TiNbCo<sub>6</sub> (space group Fm-3m), neutral interstitial H atom (H<sub>i</sub>), 32-atom simulation cell | TM | density of states within about 0.4 eV of the Fermi level 0.985 states/eV per atom